crystal & space group & method & result \\
\hline
Ba2IrCuGa6 & No. 166 & r²SCAN & magnitude of the Cu quadrupole coupling constant 9.92 MHz; highest Cu NQR frequency 4.96 MHz; main component V_zz of the EFG tensor at Ga -10.1 ×10²¹ V/m²; η_Q(Ga) 0.23; magnitude of the Ga quadrupole coupling constant 41.7 MHz; highest Ga NQR frequency 21.0 MHz \\
Hf2ZrSb & No. 63 & r²SCAN & magnitude of the Sb quadrupole coupling constant 42.7 MHz; highest Sb NQR frequency 12.8 MHz \\
NbNiGe & Pnma & r²SCAN & magnitude of the Ni quadrupole coupling constant 8.12 MHz; highest Ni NQR frequency 4.10 MHz; main component V_zz of the EFG tensor at Ge 4.48 ×10²¹ V/m²; η_Q(Ge) 0.03; magnitude of the Ge quadrupole coupling constant 21.2 MHz; highest Ge NQR frequency 3.54 MHz \\
Mg2Au2Zn & Immm & r²SCAN & magnitude of the Zn quadrupole coupling constant 27.5 MHz; highest Zn NQR frequency 8.00 MHz \\
CsLiBi2Se4 & Cmcm & r2SCAN+rVV10 & magnitude of the Li quadrupole coupling constant 0.091 MHz; highest Li NQR frequency 0.047 MHz; main component V_zz of the EFG tensor at Bi 2.87 ×10²¹ V/m²; η_Q(Bi) 0.33; magnitude of the Bi quadrupole coupling constant 29.2 MHz; highest Bi NQR frequency 4.83 MHz \\
Rb2NaYBr6 & No. 14 & r2SCAN+rVV10 & magnitude of the Na quadrupole coupling constant 0.268 MHz; highest Na NQR frequency 0.152 MHz; main component V_zz of the EFG tensor at Y 0.62 ×10²¹ V/m²; η_Q(Y) 0.49 \\
AlAsS4 & No. 112 & r2SCAN+rVV10 & magnitude of the As quadrupole coupling constant 4.35 MHz; highest As NQR frequency 2.31 MHz; main component V_zz of the EFG tensor at S 20.6 ×10²¹ V/m²; η_Q(S) 0.43; magnitude of the S quadrupole coupling constant 34.5 MHz; highest S NQR frequency 17.8 MHz \\
TmNiGe & No. 62 & r²SCAN & magnitude of the Ge quadrupole coupling constant 31.8 MHz; highest Ge NQR frequency 5.26 MHz \\